Q: What does r2SCAN + SOC give for holes in Sr2PtHfO6 [C2/m]?
A: The Seebeck coefficient α for a doping density of 1e+18/cm³ at 600 K is 806 μV K⁻¹, the Seebeck coefficient α for a doping density of 1e+19/cm³ at 600 K is 608 μV K⁻¹, the Seebeck coefficient α for a doping density of 1e+20/cm³ at 600 K is 410 μV K⁻¹ and the Seebeck coefficient α for a doping density of 1e+21/cm³ at 600 K is 212 μV K⁻¹.

Q: What does r2SCAN give for TaBaAsO6 [#149]?
A: The wavenumber of the highest-lying longitudinal polar phonon is 705 cm-1.

Q: What does r2SCAN+rVV10 give for Bi3AsTe3S3 [#160] (remark: has imaginary modes; may be too low, without LO-TO splitting)?
A: The maximum phonon frequency is 248 cm-1.

Task: estimate the r2SCAN + SOC result for holes in CdIn2GeAs4 [I-42m] (remark: The undoped crystal's own electrons and holes change the coefficient by 10 μV/K or more up to 10¹⁸ per cm³ at 300 K, up to 10¹⁹ at 600 K and up to 10¹⁹ at 900 K, and the second set's often at heavier doping and lower temperature too. Those values, of which some even have their sign reversed, hang on the gap, and on giving electrons and holes the same relaxation time. r2SCAN usually makes a gap too narrow. HSE06 gives these bands a gap of 0.44 eV).
Answer: (S²σ/τ)_max at T = 300 K 7.7 ×10¹⁰ W/(m K² s), (S²σ/τ)_max at T = 600 K 27 ×10¹⁰ W/(m K² s) and (S²σ/τ)_max at T = 900 K 51 ×10¹⁰ W/(m K² s)

Q: What does HSE06 give for free carriers (electrons) in yttrium molybdate [#32]?
A: The Seebeck coefficient α for a doping density of 1e+18/cm³ at 300 K is -589 μV K⁻¹, the Seebeck coefficient α for a doping density of 1e+19/cm³ at 300 K is -392 μV K⁻¹, the Seebeck coefficient α for a doping density of 1e+20/cm³ at 300 K is -201 μV K⁻¹ and the Seebeck coefficient α for a doping density of 1e+21/cm³ at 300 K is -49 μV K⁻¹.

Q: What does r2SCAN give for gamma-MoC [P-6m2]?
A: The ħω_max is 90 meV.

Q: What does r2SCAN + SOC give for free carriers (electrons) in RbF·H2O [#62]?
A: The (S²σ/τ)_max at T = 300 K is 3.0 ×10¹⁰ W/(m K² s), the (S²σ/τ)_max at T = 600 K is 8.3 ×10¹⁰ W/(m K² s) and the (S²σ/τ)_max at T = 900 K is 15 ×10¹⁰ W/(m K² s).

Q: What does r2SCAN+U+rVV10 and HSE06 give for C3H9F6N3O2V2 [#17]?
A: The wavenumber ν̃ of the most intense IR line is 3233 cm-1, the integrated molar absorption coefficient of the strongest IR band is 2373 km/mol, the total IR intensity is 12063 km/mol and the wavenumber of the highest-lying longitudinal polar phonon is 3393 cm-1.

Q: What does r2SCAN+rVV10 give for Mg2SnSe4 [Pnma]?
A: The shortest Sn–Se distance is 2.50 Å and the shortest Mg–Se distance is 2.67 Å.

Task: estimate the r2SCAN result for lithium yttrium tungstate [#13].
Answer: constant-volume specific heat capacity at 298 K 0.374 J/g·K

Q: What does r2SCAN+rVV10 give for BiSr2Cs2Sb [#99]?
A: The maximum phonon frequency is 153 cm-1, the highest LO phonon frequency at Γ is 142 cm-1, the first moment of the normalized phonon density of states is 73 cm-1, the θ_D (from mean phonon frequency) is 140 K, the max. phononic bandgap width is 0 cm-1 and the zero-point energy is 13.6 meV per atom.

Task: estimate the r2SCAN+U result for MoMn2CaBa4O12 [#160] (at 300 K).
Answer: 50% thermal conductivity accumulation frequency at 100 nm grain size 64 cm-1 and 90% thermal conductivity accumulation frequency at 100 nm grain size 306 cm-1